r2SCAN+rVV10 run on a free-standing (-111) film of 5 cation layers cut from monoclinic (P21/c) Hf0.5Zr0.5O2, Hf and Zr in alternate planes, at -3% biaxial strain, bare (remark: not checked against measurements; the k-mesh can miss a band edge) finished: EA (bulk band edge, higher-vacuum-level surface) = 3.11 eV, electron affinity from the bulk CBM at the surface with the lower vacuum level = 3.03 eV
one-shot HSE06 on r2SCAN+rVV10 orbitals and geometries run on a free-standing (010) film of 4 cation layers cut from antipolar orthorhombic (Pbca) HfO2, indexed on a 10.0 × 5.2 × 5.0 Å cell, bare (remark: not checked against measurements; it may have no barrier to the lower form; only metastable; the k-mesh can miss a band edge) finished: average bulk-based EA of the two surfaces = 3.80 eV
r2SCAN+rVV10 run on a free-standing (010) film of 6 cation layers cut from monoclinic (P21/c) ZrO2, with 3 H2O taken up on each face per 27 Å² cell (remark: not checked against measurements; some molecules are loosely bound and turn easily; sensitive to the arrangement of H; the k-mesh can miss a band edge) finished: average bulk-based EA of the two surfaces = 1.63 eV